DFT results

Al4Be3N6 (space group P6_3/mmc)
functional: HSE06
volume: 9.0 Å3/atom